Computed values

barium zinc niobate (Ba3ZnNb2O9) (P-3m1, no. 164) by DD-RSH-CAM with spin-orbit coupling -> calculated smallest vertical gap relative to the band gap Eg, both from DD-RSH-CAM 0.22 eV
Mg2CdS3 (Fdd2) by DD-RSH-CAM with spin-orbit coupling -> calculated smallest vertical gap relative to the band gap Eg, both from DD-RSH-CAM 0.00 eV